Calculated properties

r²SCAN with spin–orbit coupling predicts that SrPd<sub>4</sub>B [#62] (r2SCAN-optimized geometry with lattice parameters b < a < c) has a ballistic conductance per unit area across the (111) plane of 0.325 ×10¹⁵ S/m².
DFT (r2SCAN) predicts that alpha-ZrSi (crystal structure from r²SCAN, cell edges b, c, a in order of increasing length) has a ballistic conductance per unit area across the (001) plane of 0.230 ×10¹⁵ S/m², a ballistic conductance per unit area across the (100) plane of 0.243 ×10¹⁵ S/m², a ballistic conductance per unit area across the (010) plane of 0.247 ×10¹⁵ S/m², a ballistic conductance per unit area across the (110) plane of 0.243 ×10¹⁵ S/m², a ballistic conductance per unit area across the (101) plane of 0.242 ×10¹⁵ S/m² and a ballistic conductance per unit area across the (011) plane of 0.247 ×10¹⁵ S/m².
DFT-PBEsol predicts that Ta<sub>3</sub>B<sub>2</sub> [#127] (geometry optimized at the r²SCAN level) has a ballistic conductance per unit area across the (001) plane of 0.630 ×10¹⁵ S/m², a ballistic conductance per unit area across the (100) plane of 0.467 ×10¹⁵ S/m², a ballistic conductance per unit area across the (110) plane of 0.454 ×10¹⁵ S/m², a ballistic conductance per unit area across the (101) plane of 0.580 ×10¹⁵ S/m² and a ballistic conductance per unit area across the (111) plane of 0.552 ×10¹⁵ S/m².
DFT (r2SCAN) gives Zr<sub>5</sub>Rh<sub>2</sub>In<sub>4</sub> [#55] (r2SCAN cell and atomic positions, with b > a > c) a ballistic conductance per unit area across the (001) plane of 0.365 ×10¹⁵ S/m², a ballistic conductance per unit area across the (100) plane of 0.117 ×10¹⁵ S/m², a ballistic conductance per unit area across the (010) plane of 0.0804 ×10¹⁵ S/m², a ballistic conductance per unit area across the (110) plane of 0.112 ×10¹⁵ S/m², a ballistic conductance per unit area across the (101) plane of 0.336 ×10¹⁵ S/m² and a ballistic conductance per unit area across the (011) plane of 0.359 ×10¹⁵ S/m².
DFT (r2SCAN) gives CaRh<sub>2</sub>Si<sub>2</sub> [#139] (geometry optimized at the r²SCAN level) a ballistic conductance per unit area across the (001) plane of 0.529 ×10¹⁵ S/m², a ballistic conductance per unit area across the (100) plane of 0.422 ×10¹⁵ S/m², a ballistic conductance per unit area across the (110) plane of 0.417 ×10¹⁵ S/m², a ballistic conductance per unit area across the (101) plane of 0.439 ×10¹⁵ S/m² and a ballistic conductance per unit area across the (111) plane of 0.424 ×10¹⁵ S/m².
LAK gives NiP [Pbca] (r2SCAN structure, axes a < c < b) a ballistic conductance per unit area across the (111) plane of 0.257 ×10¹⁵ S/m².
hybrid DFT (HSE06) gives HfGe<sub>2</sub> [#63] (r2SCAN cell and atomic positions, with b > a > c) a ballistic conductance per unit area across the (001) plane of 0.410 ×10¹⁵ S/m², a ballistic conductance per unit area across the (100) plane of 0.375 ×10¹⁵ S/m², a ballistic conductance per unit area across the (010) plane of 0.199 ×10¹⁵ S/m², a ballistic conductance per unit area across the (110) plane of 0.369 ×10¹⁵ S/m², a ballistic conductance per unit area across the (101) plane of 0.378 ×10¹⁵ S/m² and a ballistic conductance per unit area across the (011) plane of 0.402 ×10¹⁵ S/m².
hybrid DFT (HSE06) predicts that rock-salt ZrN [#225] (remark: not checked against measurements) has a ballistic conductance per unit area across the (001) plane of 1.05 ×10¹⁵ S/m², a ballistic conductance per unit area across the (110) plane of 1.13 ×10¹⁵ S/m², a ballistic conductance per unit area across the (111) plane of 1.16 ×10¹⁵ S/m² and an orientation-averaged ballistic conductance per unit area of 1.11 ×10¹⁵ S/m².
r²SCAN with spin–orbit coupling predicts that D03 LaMg<sub>3</sub> (geometry optimized at the r²SCAN level) has a ballistic conductance per unit area across the (001) plane of 0.416 ×10¹⁵ S/m², a ballistic conductance per unit area across the (110) plane of 0.434 ×10¹⁵ S/m² and a ballistic conductance per unit area across the (111) plane of 0.439 ×10¹⁵ S/m².
DFT (r2SCAN) predicts that In<sub>4</sub>PbBi<sub>3</sub> [#140] (geometry optimized at the r²SCAN level) (remark: without dispersion, so weakly bound layers or chains may lie too far apart) has a ballistic conductance per unit area across the (001) plane of 0.181 ×10¹⁵ S/m², a ballistic conductance per unit area across the (100) plane of 0.387 ×10¹⁵ S/m², a ballistic conductance per unit area across the (110) plane of 0.364 ×10¹⁵ S/m², a ballistic conductance per unit area across the (101) plane of 0.344 ×10¹⁵ S/m² and a ballistic conductance per unit area across the (111) plane of 0.345 ×10¹⁵ S/m².
TASK predicts that Ti<sub>2</sub>InC [#194] (remark: not checked against measurements) has a ballistic conductance per unit area across the (0001) plane of 0.140 ×10¹⁵ S/m², a ballistic conductance per unit area across the (10-10) plane of 0.463 ×10¹⁵ S/m², a ballistic conductance per unit area across the (11-20) plane of 0.434 ×10¹⁵ S/m², a ballistic conductance per unit area across the (10-11) plane of 0.458 ×10¹⁵ S/m² and an orientation-averaged ballistic conductance per unit area of 0.377 ×10¹⁵ S/m².
LAK predicts that CuBe [Pm-3m] (r2SCAN structure) has a ballistic conductance per unit area across the (001) plane of 1.14 ×10¹⁵ S/m², a ballistic conductance per unit area across the (110) plane of 1.16 ×10¹⁵ S/m² and a ballistic conductance per unit area across the (111) plane of 1.22 ×10¹⁵ S/m².
DFT-PBEsol predicts that Pd<sub>3</sub>As [#82] (geometry optimized at the r²SCAN level) has a ballistic conductance per unit area across the (001) plane of 0.396 ×10¹⁵ S/m², a ballistic conductance per unit area across the (100) plane of 0.242 ×10¹⁵ S/m², a ballistic conductance per unit area across the (110) plane of 0.246 ×10¹⁵ S/m², a ballistic conductance per unit area across the (101) plane of 0.375 ×10¹⁵ S/m² and a ballistic conductance per unit area across the (111) plane of 0.360 ×10¹⁵ S/m².
hybrid DFT (HSE06) predicts that LaPt2Ge2 [P4/nmm] (r2SCAN structure) has a ballistic conductance per unit area across the (001) plane of 0.234 ×10¹⁵ S/m², a ballistic conductance per unit area across the (100) plane of 0.616 ×10¹⁵ S/m², a ballistic conductance per unit area across the (110) plane of 0.614 ×10¹⁵ S/m², a ballistic conductance per unit area across the (101) plane of 0.573 ×10¹⁵ S/m² and a ballistic conductance per unit area across the (111) plane of 0.589 ×10¹⁵ S/m².
DFT-PBEsol gives ScRhSi2 [Pnma] (r2SCAN structure, axes b < a < c) a ballistic conductance per unit area across the (001) plane of 0.0935 ×10¹⁵ S/m², a ballistic conductance per unit area across the (100) plane of 0.192 ×10¹⁵ S/m², a ballistic conductance per unit area across the (010) plane of 0.274 ×10¹⁵ S/m², a ballistic conductance per unit area across the (110) plane of 0.261 ×10¹⁵ S/m², a ballistic conductance per unit area across the (101) plane of 0.170 ×10¹⁵ S/m² and a ballistic conductance per unit area across the (011) plane of 0.254 ×10¹⁵ S/m².
DFT-PBEsol predicts that Chevrel-phase YMo<sub>6</sub>Se<sub>8</sub> (geometry optimized at the r²SCAN level) has a ballistic conductance per unit area across the (0001) plane of 0.230 ×10¹⁵ S/m², a ballistic conductance per unit area across the (10-10) plane of 0.0969 ×10¹⁵ S/m², a ballistic conductance per unit area across the (11-20) plane of 0.0973 ×10¹⁵ S/m² and a ballistic conductance per unit area across the (10-11) plane of 0.148 ×10¹⁵ S/m².